First-principles data

* Hf4AgIn3 (space group I4/mmm): PET-OMat-S (machine-learned potential) Voigt–Reuss–Hill shear modulus 37.79 GPa, modulus of elasticity (Hill average) 100.6 GPa, stiffness matrix element C11 130.9 GPa, stiffness matrix element C12 81.64 GPa, stiffness matrix element C13 85.03 GPa, stiffness matrix element C33 132.1 GPa
* InGeP (space group P3m1): BLYP electronic density of states near the Fermi level (within about 0.2 eV) 0.313 states/eV per atom, mean Fermi speed 9.288 10⁵ m/s
* HgPbZnCdS4 (space group Cm): PBEsol+D3(BJ) conduction-band effective mass 0.36 mₑ
* Ca6In2O (space group Fm-3m), +2% biaxial strain in the (110) plane, other dimensions held: LDA electronic density of states near the Fermi level (within about 0.2 eV) 1.080 states/eV per atom
* CsKSF6 (space group P312): PBEsol (remark: doubtful) conduction-band effective mass 2.32 mₑ
* WAs2 (space group C2/m): OFR2 cell volume per atom 16.9 Å³ per atom
* Sc2ZrNiCu2Ga3 (space group Imm2): HISS (remark: doubtful: it includes the strain energy of another functional's geometry) energy relative to the Amm2 ordering -1.582 meV atom⁻¹
* Fe3PtO (space group Pm-3m), spins parallel: PBEsol cell volume per atom 11.2 Å³ per atom